{"compound": "W2MoVO8", "system": "slab cut parallel to the (010) plane, about 10 Å thick, orientation given in the ordered crystal's axes, with sulfur in place of the outermost oxygen", "method": "DFT-PBEsol", "remark": "doubtful", "mean nearest-neighbour (NN) spacing [Å]": 1.973, "vertical distance between the top and bottom atoms [Å]": 10.86, "minimum distance d_min from a substitution site to any atom in the rest of the slab [Å]": 2.287}